Task: estimate the r2SCAN+rVV10 result for a gain peak (mostly the O-C stretch of CH3 bonded to O; the lower in wavenumber of 2 such) in the infrared difference spectrum (after less before, reacting groups only, field normal to the surface, 20 cm-1 line width) of the step O-H* + Si(nPr)(OMe)3 → O-Si(OMe)3* + C3H8 on a-SiO2 terminated by OH at an areal density of 4.1 nm⁻² (1.5 nm² cell) (remark: not checked against measurements; one small patch, and a learned potential made the glass; the product may have lower forms).
Answer: infrared intensity gained (per cell, as that of one line of the same height) 130 km/mol

Task: estimate the r2SCAN+rVV10 result for a gain peak (mostly the antisymmetric deformation of CH3 bonded to N; the higher in wavenumber of 2 such) in the infrared difference spectrum (after less before, reacting groups only, field normal to the surface, 20 cm-1 line width) of the step SiMe2(NMe2)2 → SiMe2(NMe2)* + NMe2* on bare α-Al2O3(0001) slab (1.4 nm² cell) (remark: not checked against measurements; other bonds also changed, which the equation doesn't show; the product may have lower forms).
Answer: infrared intensity gained (per cell, as that of one line of the same height) 18 km/mol